Calculated properties

At the r2SCAN+SOC level, Ba3Sr3SSe3Te2 in Cm shows an energy of mixing from Ba6SSe3Te2 and Sr6SSe3Te2 in the C2/m structure of 5.973 meV/atom.